tetragonal Al4Ni2CoRu (space group P4/mmm, No. 123), neutral Ni antisite on the Co site, 32-atom cell, from the pure elements
functional: SevenNet-l3i5 (machine-learned potential)
defect formation enthalpy ΔHf: 0.11 eV

rhombohedral TlRbI2 (space group R-3m, No. 166), In substituting for Tl, 1 in 7
functional: HSE06 hybrid DFT
unit cell dimension a: 5.147 angstrom
lattice constant c: 25.21 angstrom
avg. dopant–NN distance (6 neighbors): 3.573 angstrom
change in average atomic volume: -0.132 %

monoclinic Ga2Rb2As2O (space group C2/m, No. 12)
functional: r2SCAN meta-GGA
volumetric mass density: 4.606 g/cm^3
mean nearest-neighbor separation: 2.397 angstrom
unit cell dimension a: 12.21 angstrom
lattice constant b: 4.058 angstrom
lattice constant c: 8.041 angstrom
conventional-cell β: 120.4 degrees

Ba3IrC3N3 (space group P63/m), (0001) surface, 8.6 Å film
functional: r2SCAN+SOC
surface formation energy: 0.61 J m⁻²

tetragonal Rh4ZrLa2Sb3 (space group P-4m2, No. 115), Pb substituting for Sb (5-fold site), 1 in 9
functional: BEEF-vdW
density of states within about 0.4 eV of the Fermi energy: 0.753 states/eV per atom

orthorhombic Cu2Mg5Ca(010) slab (space group Immm, No. 71), 8.2 Å film
functional: r2SCAN meta-GGA
mean nearest-neighbor separation: 2.727 angstrom
film thickness measured between the outermost atomic centers: 7.078 angstrom
separation of the closest pair of atoms: 2.638 angstrom

monoclinic ordered Mg0.5Zn0.5SiO3(110) slab (space group C2/c, No. 15), 12.9 Å film
functional: HSE12
ionisation energy: 8.44 eV

NiSn6Bi (space group C2/m), (110) surface, 10.3 Å film
functional: HISS
calculated energy gap: 0.00 eV

rhombohedral InZnAsTe (space group R3m, No. 160)
functional: LAK
calculated largest Eg near the Fermi energy: 0.984 eV
calculated E_gap (HOMO-LUMO): 0.984 eV

triclinic CrGe2F6 (space group P-1, No. 2)
functional: HISS
remark: doubtful
electron band mass: 0.96 m₀

HfCoGe (space group Pnma), (001) surface, 10.7 Å film
functional: GGA-PBEsol
density of states within about 0.2 eV of the Fermi energy: 0.906 states/eV per atom

tetragonal In2Ag2Ba(100) slab (space group P4/nmm, No. 129), 7.2 Å film
functional: WC
remark: doubtful: it includes the strain energy of another functional's geometry
surface formation energy: 0.81 J m⁻²